Simulation summary

## Sb2S3 (R-3m), nanosheet, 2L
PBE+D3 results
electron affinity (EA): 5.24 eV

## CoNiB2 (Pmn21)
GGA-PBEsol results
formation energy from the elements: -0.39 eV/atom

## InGaAlAs3 (Imm2), (010) face, 10.4 Å thick film
LDA results
remark: doubtful: it includes the strain energy of another functional's geometry
γ_surf: 0.78 J/m²

## SiGeN2O (P21), (100) face, 14.3 Å thick film
HSE06@PBE results
electron affinity (EA): 3.02 eV

## face-centered cubic Ag, (001) face, 12.2 Å thick film
GGA-PBEsol results
vacuum work function: 4.37 eV
experiment: work function 4.64 eV (fcc, single crystal, (001) face)

## HFeO2 (Pmn21), Ga_Fe, 1 out of 8
GGA-PBEsol results
density of states N(E) averaged over approximately EF ± 0.4 eV: 0.455 states/eV per atom
DOS spin polarization near EF: -87.27 %
total magnetic moment per cell: 7 μ_B
max. atomic spin moment ms: 0.866 μ_B

## InGaS2 (R3m), nanosheet, 1L
LDA results
cleaving energy: 0.19 J/m²

## SnGeSe4 (P2/m), P substituting for Se (next to 2 Ge and 1 Sn), 1 in 16
r2SCAN+D3(BJ) results
cell length a: 5.923 angstrom
length of lattice vector b: 3.719 angstrom
length of lattice vector c: 6.487 angstrom
⟨dNN⟩ (dopant site, 3-fold coordination): 2.492 angstrom
change in average atomic volume: -3.079 %

## Sn2SeTe (C2/m)
GGA-PBEsol results
cell length a: 14.38 angstrom
length of lattice vector b: 4.322 angstrom
length of lattice vector c: 7.418 angstrom
density: 6.487 g/cm3
average nearest-neighbor distance ⟨dNN⟩: 3.015 angstrom
cell angle beta (conventional cell): 99.55 deg

## CoPtNi (P3m1)
EAM (force field) results
minimum optical phonon frequency ω_min at the Γ point (imaginary modes negative): 82.08 cm^-1

## HfSTe (P3m1), sheet, 1 layer
PBE+D3(BJ) results
formation energy from the elements: -1.13 eV/atom

## Cs2PbCdBr3Cl3 (Cmmm)
PET-OMat-S (machine-learned potential) results
atomic volume: 36.7 A^3/atom

## SnGeSe2 (Pmc21), nanosheet, 1L
LDA results
remark: doubtful
electron affinity (EA): 3.94 eV

## MgSnSTe (R3m)
LDA results
cell length a: 4.060 angstrom
length of lattice vector c: 20.19 angstrom
density: 5.231 g/cm3
average nearest-neighbor distance ⟨dNN⟩: 2.794 angstrom
minimum distance between any two atoms: 2.600 angstrom

## Li4Al3GaO8 (P1)
SevenNet-l3i5 (machine-learned potential) results
bulk modulus B: 89 GPa

## Ni6Cd2HgPb3 (P-6m2)
GGA-PBE results
density: 10.55 g/cm3
average nearest-neighbor distance ⟨dNN⟩: 2.669 angstrom
cell length a: 5.305 angstrom
length of lattice vector c: 9.032 angstrom
average distance d_avg from Cd to the 9 nearest atoms: 2.840 angstrom
average distance d_avg from Hg to the 9 nearest atoms: 2.836 angstrom